Simulation summary

According to CHGNet 0.3.0 (machine-learned potential), ordered Sn0.2Ge0.8 (space group R3m, No. 160) (under 3 GPa pressure) (remark: doubtful: it relaxed to a cell whose proportions differ from the given one's by over 8%; without LO-TO splitting) has a maximum zone-center phonon frequency (no LO-TO splitting) of 213 cm⁻¹. According to AM05, Sc3Pt2 (space group P-3m1, No. 164) (remark: without LO-TO splitting) has a maximum zone-center phonon frequency (no LO-TO splitting) of 252 cm⁻¹. According to GGA-PBEsol, BaSr2CaTe4 (space group P2/m, No. 10) (remark: without LO-TO splitting) has a maximum zone-center phonon frequency (no LO-TO splitting) of 167 cm⁻¹. At the PET-OMat-S (machine-learned potential) level, Ba2CaPbS4 (space group P2/m) (remark: without LO-TO splitting) shows a maximum zone-center phonon frequency (no LO-TO splitting) of 235 cm⁻¹. At the r²SCAN level, Co4NbV3 (space group I4/mmm, No. 139) (remark: without LO-TO splitting) shows a maximum zone-center phonon frequency (no LO-TO splitting) of 325 cm⁻¹. At the CHGNet 0.3.0 (machine-learned potential) level, HgZn3Te4 (space group Amm2) (remark: without LO-TO splitting) shows a maximum zone-center phonon frequency (no LO-TO splitting) of 161 cm⁻¹. According to GGA-PBEsol, Mo2RuNi (space group Pmm2) (remark: without LO-TO splitting) has a maximum zone-center phonon frequency (no LO-TO splitting) of 239 cm⁻¹. At the vdW-DF2 level, Ca2SrCl6 (space group P-62m, No. 189) (constrained to the Ca2SrBr6 lattice) (remark: without LO-TO splitting) shows a maximum zone-center phonon frequency (no LO-TO splitting) of 179 cm⁻¹. According to GGA-PBEsol, RbMgAgTe2 (space group I-4m2, No. 119) (+0.5% axial strain in the [001] direction) (remark: without LO-TO splitting) has a maximum zone-center phonon frequency (no LO-TO splitting) of 254 cm⁻¹. According to optB88-vdW, TiP (space group Fm-3m) (remark: without LO-TO splitting) has a maximum zone-center phonon frequency (no LO-TO splitting) of 338 cm⁻¹. According to GGA-PBEsol, Nb2RuAg (space group P4/mmm, No. 123) (remark: without LO-TO splitting) has a maximum zone-center phonon frequency (no LO-TO splitting) of 250 cm⁻¹. At the HSE level, MgZn3Se2Te2 (space group P3m1) (at 2 GPa) (remark: without LO-TO splitting) shows a maximum zone-center phonon frequency (no LO-TO splitting) of 320 cm⁻¹. At the r²SCAN level, ordered Mg0.25Cd0.75Te (space group P-43m, No. 215) (remark: without LO-TO splitting) shows a maximum zone-center phonon frequency (no LO-TO splitting) of 244 cm⁻¹. According to GGA-PBEsol, Y6In2O (space group Fm-3m) (remark: without LO-TO splitting) has a maximum zone-center phonon frequency (no LO-TO splitting) of 362 cm⁻¹. At the SevenNet-0 (machine-learned potential) level, SrCu2SiS4 (space group I-42m, No. 121) (biaxially strained by +3.6% in the (001) plane) (remark: without LO-TO splitting) shows a maximum zone-center phonon frequency (no LO-TO splitting) of 451 cm⁻¹. At the GGA-PBEsol level, ordered Sn0.5Ge0.5O2 (space group Pmmm, No. 47) (+4.5% axial strain in the [100] direction) (remark: without LO-TO splitting) shows a maximum zone-center phonon frequency (no LO-TO splitting) of 824 cm⁻¹. According to r²SCAN, InB4NP4 (space group R3m, No. 160) (constrained to the InB4NAs4 lattice) (remark: without LO-TO splitting) has a maximum zone-center phonon frequency (no LO-TO splitting) of 868 cm⁻¹. At the GGA-PBEsol level, CuYSn (space group P63mc, No. 186) (remark: without LO-TO splitting) shows a maximum zone-center phonon frequency (no LO-TO splitting) of 196 cm⁻¹. At the DFT-LDA level, CaIrRuGe2 (space group I-4m2) (remark: without LO-TO splitting) shows a maximum zone-center phonon frequency (no LO-TO splitting) of 283 cm⁻¹. At the GGA-PBEsol level, Pd5Sn (space group C2/m) (+3% biaxial strain in the (010) plane) (remark: without LO-TO splitting) shows a maximum zone-center phonon frequency (no LO-TO splitting) of 206 cm⁻¹. At the GGA-PBEsol level, VMnAl (space group I4mm) (remark: without LO-TO splitting) shows a maximum zone-center phonon frequency (no LO-TO splitting) of 417 cm⁻¹. According to HSE06+D3(BJ), ZrTiVS6 (space group P3m1) (remark: without LO-TO splitting) has a maximum zone-center phonon frequency (no LO-TO splitting) of 417 cm⁻¹. At the EAM (force field) level, Ta3Mo4 (space group R-3m, No. 166) (remark: without LO-TO splitting) shows a maximum zone-center phonon frequency (no LO-TO splitting) of 233 cm⁻¹. At the PET-OMAD-S (machine-learned potential) level, SrCaAgP (space group F-43m, No. 216) (remark: without LO-TO splitting) shows a maximum zone-center phonon frequency (no LO-TO splitting) of 169 cm⁻¹.